{"compound": "CuKSnTe2(001)", "space_group": "No. 62", "method": "r²SCAN", "surface energy [J/m²]": 0.19}
{"compound": "Ac5Ge3(0001)", "space_group": "No. 193", "method": "r²SCAN+rVV10", "surface energy [J/m²]": 0.85}
{"compound": "Ge2S8Sc8Th(131)", "space_group": "No. 5", "method": "r²SCAN", "surface energy [J/m²]": 0.84}
{"compound": "LiNi3Sn2(100)", "space_group": "No. 58", "system": "non-spin-polarized", "method": "r²SCAN", "surface energy [J/m²]": 0.98}
{"compound": "Hf3MoN6Sc2(10-1)", "space_group": "No. 12", "method": "r²SCAN", "surface energy [J/m²]": 1.60}
{"compound": "AlSi2Y2(211)", "space_group": "No. 71", "method": "r²SCAN", "surface energy [J/m²]": 1.27}
{"compound": "Cs11NaMg2Ge16", "space_group": "P21", "system": "(001) surface", "method": "r²SCAN", "surface energy [J/m²]": 0.19}
{"compound": "GaMgRh2(20-23)", "space_group": "No. 194", "method": "r²SCAN", "surface energy [J/m²]": 1.52}
{"compound": "B2MnRh(110)", "space_group": "No. 38", "method": "r²SCAN", "surface energy [J/m²]": 1.85}
{"compound": "Bi7O48PbPtSc7Sr16(110)", "space_group": "No. 2", "method": "r²SCAN", "surface energy [J/m²]": 1.17}
{"compound": "AgCuSe", "space_group": "Cmcm", "system": "(010) surface", "method": "r²SCAN", "remark": "perhaps lowered by a distortion", "surface energy [J/m²]": 0.34}
{"compound": "Al2Ru(111)", "space_group": "No. 70", "method": "r²SCAN", "surface energy [J/m²]": 2.23}
{"compound": "copper indium telluride(201)", "space_group": "No. 92", "method": "r²SCAN+rVV10", "remark": "may be polar", "surface energy [J/m²]": 0.43}
{"compound": "Mg2Ni2O9Ta2(10-12)", "space_group": "No. 165", "method": "r²SCAN+U", "surface energy [J/m²]": 1.24}
{"compound": "CaPtY(201)", "space_group": "No. 62", "method": "r²SCAN", "surface energy [J/m²]": 0.81}
{"compound": "lanthanum niobate(10-2)", "space_group": "No. 14", "method": "r²SCAN", "surface energy [J/m²]": 0.91}
{"compound": "Na3S16Sc8Zr3(0001)", "space_group": "No. 160", "method": "r²SCAN", "surface energy [J/m²]": 0.50}
{"compound": "La3Nb8O24(10-1)", "space_group": "No. 12", "method": "r²SCAN", "surface energy [J/m²]": 1.04}
{"compound": "Hf15O48PbZn16(01-12)", "space_group": "No. 146", "method": "r²SCAN", "remark": "may be polar", "surface energy [J/m²]": 1.42}
{"compound": "Fe2P-type GePt2(10-11)", "space_group": "No. 189", "method": "r²SCAN", "surface energy [J/m²]": 1.29}
{"compound": "CaLaAlO4", "space_group": "I4mm", "system": "(110) surface", "method": "r²SCAN", "surface energy [J/m²]": 1.36}
{"compound": "magnesium chromite(311)", "space_group": "No. 227", "method": "r²SCAN", "surface energy [J/m²]": 2.03}
{"compound": "Ca7O48Ta16Te(001)", "space_group": "No. 8", "method": "r²SCAN", "remark": "may be polar", "surface energy [J/m²]": 1.12}
{"compound": "LiSbSr2Te(10-10)", "space_group": "No. 194", "method": "r²SCAN+rVV10", "surface energy [J/m²]": 0.60}
{"compound": "HfZrO4", "space_group": "P21", "system": "(111) surface", "method": "r²SCAN", "surface energy [J/m²]": 1.39}
{"compound": "zinc oxide(001)", "space_group": "No. 63", "method": "r²SCAN", "surface energy [J/m²]": 0.75}
{"compound": "N5Tb4Zr2(01-13)", "space_group": "No. 156", "method": "r²SCAN", "surface energy [J/m²]": 1.28}
{"compound": "In2SnTe(111)", "space_group": "No. 122", "method": "r²SCAN", "surface energy [J/m²]": 0.46}
{"compound": "Ge4SiSn12(331)", "space_group": "No. 227", "method": "r²SCAN", "surface energy [J/m²]": 0.61}
{"compound": "RuIr", "space_group": "P-6m2", "system": "(10-11) surface", "method": "r²SCAN", "surface energy [J/m²]": 2.93}
{"compound": "CaPdAl6", "space_group": "P4/mmm", "system": "(101) surface", "method": "r²SCAN", "surface energy [J/m²]": 1.15}
{"compound": "Ba2Gd5Sb3Te4", "space_group": "P3m1", "system": "(01-15) surface", "method": "r²SCAN", "surface energy [J/m²]": 0.49}